Ge3Sn in P-4m2, (100) in-plane biaxial strain of -2% by LDA → calculated band gap 0.00 eV
Cd4SeTe3 in Cc by LAK → calculated band gap 1.28 eV